First-principles data

With rev-vdW-DF2, we obtain for Ba2IrAgN (space group P4/mmm) a N(E) within ~0.4 eV of E_F of 0.403 states/eV per atom.